Simulation summary

compound, space group, functional, arithmetic mean of the Voigt and Reuss shear moduli [GPa], VRH-averaged elastic modulus E [GPa], maximum zone-centre vibrational frequency of the computational cell [1/cm], mixing enthalpy with respect to F-43m MgSe and F-43m CdSe [meV per atom], VRH Poisson's ratio, isotropic aggregate V_P [km s⁻¹]
MgCdSe2, "P-4m2, #115", PBEsol, 15.09, 41.13, 285.7, 1.970, 0.363, 3.944